| compound | case | method | remark | result |
|---|---|---|---|---|
| (100) face of molybdenum with one zinc atom incorporated substitutionally in its first atomic layer | - | rev-vdW-DF2 | this method missed its lab check on pure metals | substitution energy (Zn taken from solid Zn, Mo returned to solid Mo) -1.17 eV; segregation energy (from the like site 4.6 Å deep, negative if this site is favored) -2.04 eV |
| B_Al in Al3Sc(111) (Al/Sc-terminated, site depth 4.9 Å) | - | RPBE on rescaled rev-vdW-DF2 geometries | the same calculation in rev-vdW-DF2 missed its lab check on pure metals | substitution energy (B taken from gaseous BH3 minus 3/2 H2, Al returned to solid Al) 1.26 eV |
| Hf in place of one Al atom in the top plane of the Al-terminated RuAl(100) surface | - | BEEF-vdW on rescaled rev-vdW-DF2 geometries | the same calculation in rev-vdW-DF2 missed its lab check on pure metals | substitution energy (Hf taken from solid Hf, Al returned to solid Al) -0.05 eV; segregation energy (from the like site 5.8 Å deep, negative if this site is favored) 0.33 eV |
| Si-terminated IrSi(011) slab with As substituted at one Si site 4.5 Å below the surface | b < a < c setting | BEEF-vdW on rescaled rev-vdW-DF2 geometries | the same calculation in rev-vdW-DF2 missed its lab check on pure metals; a whole plane shifted sideways, so it may depend on the slab's size | substitution energy (As taken from gaseous AsH3 minus 3/2 H2, Si returned to solid Si) 0.30 eV |
| single F-for-Si substitution 3.0 Å under the mixed Co–Si termination of CoSi(100) | off-site relaxation of F | BEEF-vdW on rescaled rev-vdW-DF2 geometries | the same calculation in rev-vdW-DF2 missed its lab check on pure metals; the clean slab may be magnetic | substitution energy (F taken from gaseous HF minus ½ H2, Si returned to solid Si) 4.30 eV |
| P on Ta's site in amorphous TaN | mean over sites | PBEsol on r2SCAN geometries | not checked against measurements; a learned potential made the glass | substitution energy (against bulk P and bulk Ta) 2.57 eV |
| Al_W defect 3.1 Å beneath the Si-terminated surface of tetragonal WSi2(112) | - | RPBE on rescaled rev-vdW-DF2 geometries | the same calculation in rev-vdW-DF2 missed its lab check on pure metals | substitution energy (Al taken from solid Al, W returned to solid W) 1.96 eV; segregation energy (from the like site 5.1 Å deep, negative if this site is favored) -0.21 eV |
| substitutional W on one Si site 3.1 Å below the Si-terminated C54-TiSi2(111) surface | a < b < c setting | r2SCAN+rVV10 on rescaled rev-vdW-DF2 geometries | the same calculation in rev-vdW-DF2 missed its lab check on pure metals; the clean surface is partly reconstructed | substitution energy (W taken from solid W, Si returned to solid Si) 1.43 eV; segregation energy (from the like site 4.4 Å deep, negative if this site is favored) -0.58 eV |
| In in place of one Si atom 4.2 Å below the Si-terminated MnP-type RhSi(011) surface | axes b < a < c | rev-vdW-DF2 | this method missed its lab check on pure metals | substitution energy (In taken from gaseous InH3 minus 3/2 H2, Si returned to solid Si) -0.05 eV |
| copper incorporated substitutionally at one lattice site 1.9 Å into ferromagnetic cobalt from its (0001) surface | - | RPBE on rescaled rev-vdW-DF2 geometries | the same calculation in rev-vdW-DF2 missed its lab check on pure metals | substitution energy (Cu taken from solid Cu, Co returned to ferromagnetic solid Co) 0.55 eV; segregation energy (from the like site 4.0 Å deep, negative if this site is favored) 0.10 eV |
| Y-for-Ti substitution in amorphous Ti42C17N41 | avg. over sites | r2SCAN | not checked against measurements; a learned potential made the glass | substitution energy (against bulk Y and bulk Ti) 1.27 eV |
| Si-terminated TaSi2(10-12) slab with one Ru atom substituted for Si in its uppermost atomic plane | off-site relaxation of Ru | BEEF-vdW on rescaled rev-vdW-DF2 geometries | the same calculation in rev-vdW-DF2 missed its lab check on pure metals | substitution energy (Ru taken from solid Ru, Si returned to solid Si) 1.69 eV; segregation energy (from the like site 4.2 Å deep, negative if this site is favored) 0.06 eV |